r²SCAN run on Y2Pt4Al3Ge [#115], neutral interstitial Ge (Ge_i), 30-atom cell finished: near-Fermi-level density of states (DOS, window half-width ≈ 0.4 eV) = 0.433 states/eV per atom
rev-vdW-DF2 run on barium disilicide [#191] finished: near-Fermi-level density of states (DOS, window half-width ≈ 0.4 eV) = 0.494 states/eV per atom